Compound  Symmetry  Functional  Formation energy from the elements [eV atom⁻¹]
RuIrNi2Al4  Pmm2  DFT (PBEsol)  -0.8